| compound | space group | theory | C_abs/V of a small sphere in water (400–700 nm) [μm²/μm³] | C_abs/V of a small sphere in water (700–1350 nm) [μm²/μm³] |
|---|---|---|---|---|
| Rh2SnAs | #11 | r2SCAN | 14 | 3.6 |
| Ba2SrLaO4 | #10 | r2SCAN | 5.9 | 40 |
| GdH2 | Fm-3m | r2SCAN | 17 | 21 |
| La2FeZnN | #123 | r2SCAN | 23 | 6.0 |
| La2Zn3In3 | #47 | r2SCAN | 21 | 3.0 |
| Pt5SiSb | #123 | r2SCAN | 11 | 3.5 |
| Y2Au3InAl4 | #115 | r2SCAN | 16 | 7.8 |
| YZr3 | P63/mmc | r2SCAN | 13 | 4.3 |
| L21 GdAu2In | - | r2SCAN | 28 | 3.1 |
| Zr2GeC MAX phase | - | r2SCAN | 14 | 6.3 |
| La5YCu6 | Immm | r2SCAN | 22 | 7.7 |
| Ca2CuN | Cmcm | r2SCAN | 26 | 6.5 |
| Ca12Ag6In | #204 | r2SCAN | 43 | 6.7 |
| Sc2Ni2Zn | C2/c | r2SCAN | 17 | 5.3 |
| Nb2W | #69 | r2SCAN | 12 | 4.4 |
| RhTi2Se6 | #12 | r2SCAN+rVV10 | 11 | 4.7 |